Calculated properties

- Ge2SbGaTe5 (P3m1, trigonal): rVV10 average volume per atom 30.0 Å³ per atom
- Cd2Zn2SnGe3O12 (R3, rhombohedral): SCAN calculated band-gap energy 2.21 eV
- FeS (iron monosulfide) (P4/nmm, tetragonal): PET-OMat-S (machine-learned potential) (remark: doubtful: it includes the strain energy of another functional's geometry) formation energy from the elements -0.52 eV per atom; vs observed: FeS (pyrrhotite-α): formation enthalpy = -100 kJ/mol, or -0.5182 eV/atom (298 K)
- Ag3PS4 (silver orthothiophosphate) (Pmn21, orthorhombic), (100) surface plane, t_film = 11.3 Å: PBE (remark: doubtful: it includes the strain energy of another functional's geometry) E_surf 0.22 J/m²
- TiSiC2 (R3m, rhombohedral), neutral carbon antisite on the silicon site, 28-atom cell, chemical potentials of the pure elements: RPBE (remark: doubtful: it includes the strain energy of another functional's geometry) energy of formation 4.13 eV
- NaHF2 (sodium acid fluoride) (R-3m, rhombohedral), platinum atom occupying a sodium lattice site, on 1 of 8 sublattice sites: PBEsol substitutional energy 7.37 eV
- zinc-blende SiGe (F-43m, cubic), neutral interstitial hydrogen atom, 54-site supercell: HSE06 (remark: doubtful) net spin magnetic moment per cell 1 μB
- Ga8Se5S3, neutral Ga vacancy (site 1 of 8) in a sheet, 32-atom cell, from the pure elements: r2SCAN+D3(BJ) (remark: doubtful: it includes the strain energy of another functional's geometry) energy of formation 2.95 eV
- CsSrBrCl2 (P4mm, tetragonal): LAK formation energy from the elements -2.59 eV per atom
- SnSiO4 (Cmmm, orthorhombic), (010) surface plane, t_film = 16.3 Å: r²SCAN E_surf 1.45 J/m²
- IrNi2Au (Pmmm, orthorhombic): PBE (remark: without LO-TO splitting) highest-frequency Γ mode without LO–TO splitting 229 cm⁻¹
- MgZnSe2 (R3m, rhombohedral), (11-20) surface plane, t_film = 10.2 Å: HSE06 calculated band-gap energy 3.22 eV